Simulation summary

According to ωB97M-V//ωB97X-D3(BJ), the gas-phase dissociative electron attachment e⁻ + SnCl3(NC4H8) → SnCl2(NC4H8)⁻ + Cl (ligand: pyrrolidino) (remark: not checked against measurements) has a thermochemical threshold energy at 0 K of 0.16 eV.
At the r2SCAN-D4//ωB97X-D3(BJ) level, the gas-phase dissociative ionization e⁻ + CoCp(C2H4)2 → Co(C2H4)2⁺ + Cp + 2 e⁻ (remark: not checked against measurements) shows a thermochemical threshold energy at 0 K of 9.26 eV.
According to r2SCAN-D4//ωB97X-D3(BJ), the gas-phase dissociative electron attachment e⁻ + Rh(CO)(CNMe) → Rh(CO) + CNMe⁻ (as loosely held pieces) (CNMe: methyl isocyanide) (remark: not checked against measurements) has a thermochemical threshold energy at 0 K of 2.07 eV.
According to ωB97M-V//ωB97X-D3(BJ), the gas-phase dissociative electron attachment e⁻ + GaH2(OSiMe3) → GaH(OSiMe3)⁻ + H (remark: not checked against measurements) has a thermochemical threshold energy at 0 K of 1.59 eV.